DFT results

compound & case & theory & remark & log10 of the reactive sticking coefficient at 300 °C, neglecting site blocking by the layer \\
\hline
reaction Ru(EtCp)2* → Ru(EtCp)* + (EtCp)* on Ru(0001) precovered with 5.0 O per nm² & slab cell with a surface area of 1.59 nm² & harmonic transition-state theory on RPBE//rev-vdW-DF2 & a lower path, on which other bonds change too, may exist; the path may rise further; any barrier to entering the layer is left out; only an estimate, as no saddle converged; may be too fast, as any rise to the separated fragments isn't counted & -28.9 \\
the reaction Rh(EtCp)(chd)* → Rh(cyclo[C(CHCH3)CHCHCHCH])(chd)* + H* on Rh(111) precovered with 10.2 H per nm² & 1.57 nm² cell, chd: 1,3-cyclohexadiene & harmonic transition-state theory on RPBE//rev-vdW-DF2 & any barrier to entering the layer is left out; may be too fast, as any rise to the separated fragments isn't counted & -15.8 \\
reaction MoCp(CO)2(NO)* → Mo(cyclo[CCHCHCHCH])(CO)2(NO)* + H* on Mo(110) precovered with 1.1 (Cp) per nm² & slab cell with a surface area of 1.75 nm² & harmonic transition-state theory on r2SCAN+rVV10//rev-vdW-DF2 & the same calculation in rev-vdW-DF2 missed its lab check on clean surfaces' barriers; the barrier may be too high, as the path starts above the reactants' lowest state; may be too fast, as any rise to the separated fragments isn't counted & 0.0 \\
reaction Ir(MeCp)(chd)* → Ir(cyclo[C(CH2)CHCHCHCH])(chd)* + H* on Ir(111) precovered with 5.6 NH per nm² & 1.61 nm² cell, chd: 1,3-cyclohexadiene & harmonic transition-state theory on RPBE//rev-vdW-DF2 & the layer has a lower arrangement that the search missed; the barrier may be too high, as the path starts above the reactants' lowest state; the search may have missed a lower arrangement of the layer; may be too fast, as any rise to the separated fragments isn't counted & -19.5 \\